Calculated properties

## I4NbO2Ta in P1
r²SCAN, static, by perturbation theory results
largest static d for like polarisations: 25.47 pm/V
powder-averaged static d: 14.77 pm/V